Computed values

At the DFT-HSE06 level, the Ga$_\text{Pt}$ defect (site 3 of 4) in TiPt$_{4}$Pd$_{3}$Si$_{8}$ in Pm (1 in 8) shows a mean density of states in a window of roughly ±0.4 eV centred on E$_{F}$ of 0.273 states/eV per atom.

At the r²SCAN+SOC level, a neutral Si vacancy (5-fold site) in La2Ir4GaSi3 in P-4m2 (30-atom cell) shows a mean density of states in a window of roughly ±0.4 eV centred on E$_{F}$ of 0.457 states/eV per atom.

According to rev-vdW-DF2, Hf$_{3}$Ta$_{2}$NbC$_{6}$ in P3m1 has a mean density of states in a window of roughly ±0.4 eV centred on E$_{F}$ of 0.252 states/eV per atom.

According to HISS, Ca$_{2}$Pd$_{4}$InSb$_{3}$ in P$\bar{4}$m2 has a mean density of states in a window of roughly ±0.4 eV centred on E$_{F}$ of 0.391 states/eV per atom.

At the DFT-r2SCAN level, the neutral Vac$_\text{Ga}$ defect in V$_{6}$PtGa in Pm$\bar{3}$ (32-atom cell) shows a mean density of states in a window of roughly ±0.4 eV centred on E$_{F}$ of 1.151 states/eV per atom.

At the DFT-PBEsol level, the Cs$_\text{Ba}$ defect in Ba$_{2}$HfMoO$_{6}$ in Fm$\bar{3}$m (1 in 8) shows a mean density of states in a window of roughly ±0.4 eV centred on E$_{F}$ of 0.434 states/eV per atom, a total spin magnetic moment of the cell of 0.000 Bohr magnetons and a maximum local spin moment of 0.000 Bohr magnetons.

According to mBEEF, the neutral Zr$_\text{Ir}$ defect (4-fold site) in Zr$_{2}$Ir$_{3}$PtSi$_{4}$ in P$\bar{4}$m2 (40-atom cell) has a mean density of states in a window of roughly ±0.4 eV centred on E$_{F}$ of 0.350 states/eV per atom.

At the MS0 level, the Mg$_\text{W}$ defect in W$_{2}$C (ditungsten carbide) in P$\bar{3}$1m (1 in 18) shows a mean density of states in a window of roughly ±0.4 eV centred on E$_{F}$ of 0.465 states/eV per atom.

At the DFT-r2SCAN level, the Mo$_\text{Fe}$ defect in Co$_{2}$FeAl in Fm$\bar{3}$m (1 in 8) shows a mean density of states in a window of roughly ±0.4 eV centred on E$_{F}$ of 0.258 states/eV per atom, a spin polarization near the Fermi level of 58.64 %, a total spin magnetic moment of the cell of 38 Bohr magnetons and a maximum local spin moment of 2.935 Bohr magnetons.

At the OFR2 level, MgCd2Y3Cu3 in Amm2 shows a mean density of states in a window of roughly ±0.4 eV centred on E$_{F}$ of 0.736 states/eV per atom and an enthalpy of mixing ΔH$_{mix}$ from the P$\bar{6}$2m end members MgYCu and CdYCu of -5.900 meV per atom.

At the DFT-HSE06 level, Ni$_{3}$AuInBi in P3m1 shows a mean density of states in a window of roughly ±0.4 eV centred on E$_{F}$ of 0.353 states/eV per atom.

At the DFT-HSE06 level, the Zn$_\text{Ni}$ defect (site 1 of 2) in trilayer nickelate La438 (1 in 6) shows a mean density of states in a window of roughly ±0.4 eV centred on E$_{F}$ of 0.051 states/eV per atom, a spin polarization near the Fermi level of 52.81 %, a total spin magnetic moment of the cell of 4 Bohr magnetons and a maximum local spin moment of 0.979 Bohr magnetons.

At the DFT-HSE06 level, Ru$_{4}$Ir$_{5}$ in I4/mmm shows a mean density of states in a window of roughly ±0.4 eV centred on E$_{F}$ of 0.746 states/eV per atom.

At the DFT-PBEsol level, a neutral Ti vacancy (14-fold site) in Ti3Pt4Si4 in C2/m (33-atom cell) shows a mean density of states in a window of roughly ±0.4 eV centred on E$_{F}$ of 0.481 states/eV per atom.

At the AM05 level, ordered SrNiSn$_{1.75}$Si$_{0.25}$ in Cm shows a mean density of states in a window of roughly ±0.4 eV centred on E$_{F}$ of 0.492 states/eV per atom.

According to vdW-DF2, SrW$_{4}$O$_{12}$ in Im$\bar{3}$m has a mean density of states in a window of roughly ±0.4 eV centred on E$_{F}$ of 0.143 states/eV per atom.

At the DFT-HSE06 level, the Pd$_\text{Cu}$ defect (next to 5 In and 9 Ni) in Ni$_{5}$Cu$_{3}$In$_{4}$ in P3m1 (1 in 9) shows a mean density of states in a window of roughly ±0.4 eV centred on E$_{F}$ of 0.371 states/eV per atom.

At the BEEF-vdW level, the Ga$_\text{Al}$ defect (site 3 of 3) in SrAl$_{12}$ in C2/m (1 in 24) shows a mean density of states in a window of roughly ±0.4 eV centred on E$_{F}$ of 0.417 states/eV per atom.

According to DFT-r2SCAN, Ti$_{3}$Mo$_{2}$C$_{5}$ in C2/m has a mean density of states in a window of roughly ±0.4 eV centred on E$_{F}$ of 0.362 states/eV per atom, a Voigt–Reuss–Hill shear modulus of 212.8 GPa, a Hill-averaged Young's modulus of 517.3 GPa, an isotropic Poisson ratio (VRH) of 0.215, an aggregate compressional wave velocity V$_{P}$ of 9.514 km/s and a shear sound speed (polycrystalline) of 5.729 km/s.

According to HSEsol, the neutral Vac$_\text{N}$ defect in TaVN in P3m1 (27-atom cell) has a mean density of states in a window of roughly ±0.4 eV centred on E$_{F}$ of 0.438 states/eV per atom.

At the r²SCAN+SOC level, the As$_\text{P}$ defect in PdWP$_{2}$ in P6$_{3}$/mmc (1 in 16) shows a mean density of states in a window of roughly ±0.4 eV centred on E$_{F}$ of 0.273 states/eV per atom.

According to DFT (LDA), a neutral Cu-on-U antisite in UAuCu4 in F-43m (24-atom cell) (remark: not the ground state) has a mean density of states in a window of roughly ±0.4 eV centred on E$_{F}$ of 1.254 states/eV per atom, a spin polarization near the Fermi level of 52.06 %, a total spin magnetic moment of the cell of 4.205 Bohr magnetons and a maximum local spin moment of 1.268 Bohr magnetons.

At the DFT-PBEsol level, TiTaNb$_{3}$ in P$\bar{1}$ shows a mean density of states in a window of roughly ±0.4 eV centred on E$_{F}$ of 1.416 states/eV per atom.

According to DFT-r2SCAN, LuMn2C2 in Fddd has a mean density of states in a window of roughly ±0.4 eV centred on E$_{F}$ of 0.678 states/eV per atom.